DFT results

| formula | case | theory | remark | thermochemical threshold energy at 0 K [eV] |
|---|---|---|---|---|
| gas-phase dissociative ionization e⁻ + TeH(vinyl) → Te(vinyl)⁺ + H + 2 e⁻ | - | ωB97M-V//ωB97X-D3(BJ) | not checked against measurements | 10.90 |
| gas-phase dissociative attachment (e + CoF(CO) → CO + CoF⁻) | - | ωB97M-V//ωB97X-D3(BJ) | not checked against measurements | 0.24 |
| CHF2⁻ formation from CF3CH2CHF2 by gas-phase DEA with loss of neutral CF3CH2 | parent molecule: 1,1,1,3,3-pentafluoropropane | PBE0-D3(BJ)//ωB97X-D3(BJ) | not checked against measurements | 3.40 |
| the gas-phase ion-pair formation e⁻ + ZnHI → ZnH⁺ + I⁻ + e⁻ | - | PBE0-D3(BJ)//ωB97X-D3(BJ) | not checked against measurements | 8.36 |